Computed values

Compound, Symmetry, Theory, Result, observed
ordered GeBr0.5Cl3.5, Pm, HSE06, computed least direct gap 4.35 eV, -
trigonal Ti5Na4O12, -, HSE06, computed least direct gap 4.25 eV, -
Ga2CuSbTe2, I-4m2, r²SCAN, computed least direct gap 0.10 eV, -
BiAcO2Se, Cm, r2SCANh, computed least direct gap 2.81 eV; density 8.51 g/cm³, -
LuLiCl4, I4_1/a, HSE06, computed least direct gap 6.29 eV, -
Sn2SiS4, P2/c, HSE06, computed least direct gap 1.69 eV, "Sn2SiS4 (monoclinic, P21/c): band gap = 2.0 eV"
GaCa2SeBr5, P3m1, HSE06, computed least direct gap 2.25 eV, -
PN2H (phosphorus nitride imide), R3, HSE06, computed least direct gap 6.94 eV, -
Rb2HgSe2, Pbam, HSE06, computed least direct gap 2.71 eV, -
Ti3Zr4GeO16, P1, r²SCAN, computed least direct gap 3.37 eV, -
CsBr2F, P4/nmm, HSE06, computed least direct gap 3.17 eV, -
MgB4O7, R-3, HSE06, computed least direct gap 7.55 eV, -